DFT results

crystal & case & method & smallest bond length d(Pd–Pd) [Å] & largest bonded Pd–Pd distance [Å] \\
\hline
adsorbate-free Pd (111) facet & surface Pd atom (bonded to 12 Pd; 2.2 Å below the surface's top heavy atom; one of 16 alike) & r²SCAN+rVV10 & 2.74 & 2.76 \\